{"formula": "Mg4PdZn2", "case": "(0001) film, about 7 Å thick (on the ordered crystal's own axes), with Cd for the outermost Mg", "xc": "BEEF-vdW", "DOS near E_F (about ±0.2 eV) [states/eV per atom]": 0.426}
{"formula": "(100)-oriented LaIr2B2C surface", "sg": "I4/mmm", "case": "d_slab = 5.8 Å", "xc": "rev-vdW-DF2", "DOS near E_F (about ±0.2 eV) [states/eV per atom]": 0.416}
{"formula": "SrRh2Bi2", "sg": "P21/m", "case": "(100) surface, 9.6 Å film", "xc": "GGA-PBEsol", "DOS near E_F (about ±0.2 eV) [states/eV per atom]": 0.735}
{"formula": "YAl", "sg": "Cmcm", "xc": "r²SCAN", "DOS near E_F (about ±0.2 eV) [states/eV per atom]": 1.060, "avg. Fermi velocity v_F [10⁵ m/s]": 2.913}
{"formula": "(010)-oriented IrCo5Al6 surface", "sg": "Cmmm", "case": "d_slab = 18.2 Å", "xc": "vdW-DF-cx", "DOS near E_F (about ±0.2 eV) [states/eV per atom]": 0.467}
{"formula": "PtPd2Ge4", "sg": "R-3m", "case": "(11-20) surface, 3.9 Å film", "xc": "r²SCAN", "DOS near E_F (about ±0.2 eV) [states/eV per atom]": 0.582}
{"formula": "Ba2MgAu6Si", "sg": "R-3m", "case": "(10-10) surface, 7.8 Å film", "xc": "DFT-LDA", "DOS near E_F (about ±0.2 eV) [states/eV per atom]": 0.337}
{"formula": "(001)-oriented Mg5Rh4Ga2 surface", "sg": "P-1", "case": "d_slab = 22.4 Å", "xc": "GGA-PBEsol", "DOS near E_F (about ±0.2 eV) [states/eV per atom]": 0.325}
{"formula": "(101)-oriented Y8Al surface", "sg": "I4/mmm", "case": "d_slab = 8.7 Å", "xc": "DFT-LDA", "DOS near E_F (about ±0.2 eV) [states/eV per atom]": 1.713}
{"formula": "AuCuIn", "case": "thin (001)-oriented layer, thickness t ≈ 14 Å (ordered-cell indices), Sn substitution at the outermost In sites", "xc": "HISS", "remark": "doubtful", "DOS near E_F (about ±0.2 eV) [states/eV per atom]": 0.304}
{"formula": "(010)-oriented PdNiTe surface", "sg": "Pnma", "case": "d_slab = 9.4 Å", "xc": "r²SCAN", "DOS near E_F (about ±0.2 eV) [states/eV per atom]": 0.590}
{"formula": "(110)-oriented IrRhAl2 surface", "sg": "Fm-3m", "case": "d_slab = 8.4 Å", "xc": "GGA-PBEsol", "DOS near E_F (about ±0.2 eV) [states/eV per atom]": 0.482}